DFT results

[hybrid DFT (HSE06)] Ga3Rh4SnSr2 (P-4m2, No. 115), neutral antisite Sn on the Ga sublattice (4-fold site), 30 atoms per supercell: density of states within about 0.4 eV of the Fermi level = 0.381 states/eV per atom
[PET-OMat-S (machine-learned potential)] Cr3Mo4 (I4/mmm, No. 139) (remark: without LO-TO splitting): highest zone-center phonon frequency = 283 cm⁻¹